Computed values

C6H8CoO4 (P2/c, no. 13); r2SCAN+rVV10; second-order elastic constant C11: 42.8 GPa; second-order elastic constant C12: 17.6 GPa; second-order elastic constant C13: 20.0 GPa; second-order elastic constant C22: 35.2 GPa; second-order elastic constant C23: 7.0 GPa; second-order elastic constant C33: 31.4 GPa